{"compound": "MgZnNI", "space_group": "R3m", "method": "PET-OMat-S (machine-learned potential)", "remark": "without LO-TO splitting", "highest-frequency Γ mode without LO–TO splitting [1/cm]": 322}
{"compound": "GaIn₃O₆", "space_group": "R3, #146", "system": "-1% biaxial strain in the (0001) plane", "method": "r²SCAN", "electron effective mass m* [m₀]": 0.20}